First-principles data

Calculations on the reaction AsH2* + H* → AsH* + H2(g) (elimination from an adsorbed fragment; the group's H leaves with the other site's H) at neighbouring atoms of two dimers in one row (Ge-AsH2 and Ge-H) on otherwise H-terminated Si(001)-(2×1) (2.36 nm² supercell) with r²SCAN+rVV10 yield a zero-point correction to the reaction energy (to the separated products) of -0.13 eV.

With r²SCAN+rVV10, we obtain for the etch step (*Si)SiH3 → *SiH + SiH2(g) (SiH2 leaving; once the site has reacted with 2 H2) on Si(100)-(2×1), with one H on each dimer atom (1.18 nm² cell) (remark: may include the relief of strain in an etched pit) a zero-point correction to the reaction energy (to the separated products) of -0.17 eV.

With r²SCAN+rVV10, we obtain for the reaction Si-N + HF → Si-F + H-N of one molecule with one Si-N bond in glassy Si₃N₄ (attack on Si bonded to 4 N, cleaving one 1.66 Å bond to N that bridges 2 Si at 113°, site chosen for low product energy) (remark: a learned potential made the glass; the molecule splits at another bond first; the attacked bond doesn't fully break) a zero-point correction to the reaction energy (from the free gas and the empty glass) of 0.11 eV.

Calculations on the reaction Al-O + H2 → Al-H + H-O of one molecule with one Al-O bond in glassy Al₂O₃ (for cleavage of one 1.72 Å bond selected for a low transition-state energy, where the attacked Al has 4 O neighbors and the departing O has 3 Al neighbors, with angles of 127° and 148° to the bond at that O) with r²SCAN+rVV10 (remark: a learned potential made the glass; other bonds change too; the attacked bond doesn't fully break; includes a lasting rearrangement of the glass) yield a zero-point correction to the reaction energy (from the free gas and the empty glass) of 0.27 eV.